DFT results

gas-phase ligand-exchange reaction GaHF2 + SiH4 → GaH2F + SiH3F by transition-state theory with Eckart tunneling on ωB97M-V//ωB97X-D3(BJ) (remark: not checked against measurements) -> log10 per-collision reaction probability (HPL, 100 °C) -7.1, log10 per-collision reaction probability (HPL, 200 °C) -6.4, log10 per-collision reaction probability (HPL, 300 °C) -5.9, log10 per-collision reaction probability (HPL, 400 °C) -5.6
SiHCl2N(CH3)2 + HCl → SiCl3N(CH3)2 + H2 (gas-phase protonolysis) by transition-state theory with Eckart tunneling on ωB97M-V//ωB97X-D3(BJ) (remark: this method missed its lab check on rates) -> log10 per-collision reaction probability (HPL, 100 °C) -25.9, log10 per-collision reaction probability (HPL, 200 °C) -21.3, log10 per-collision reaction probability (HPL, 300 °C) -18.4, log10 per-collision reaction probability (HPL, 400 °C) -16.2